Computed values

The (11-20) face of In3AsSb2 in P-3m1, #164 (t_film = 4.1 Å) was studied in r²SCAN (remark: doubtful: it includes the strain energy of another functional's geometry), where its surface energy γ equals 0.29 J/m².

The (110) face of cubic CsO4Cl in F-43m, #216 (t_film = 11.4 Å) was studied in PBE+D3 (remark: doubtful: it includes the strain energy of another functional's geometry), where its surface energy γ equals 0.22 J/m².